compound, system, functional, remark, isotropic ¹⁷⁷Hf hyperfine coupling a [MHz], axial ¹⁷⁷Hf hyperfine coupling b (A∥ = a + 2b) [MHz]
m-HfO2, "phosphorus substituting for oxygen (PO), charge 0, spin 1/2, on the O site with 3 Hf at a mean 2.08 Å, about C1 symmetry, nucleus: Hf with 6 O at 2.03 to 2.24 Å and 1 P at 2.75 Å, 2.75 Å from the atom with the most spin", HSE, this charge is never the stable one; the isotropic part lacks core polarization, 23.3, 3.00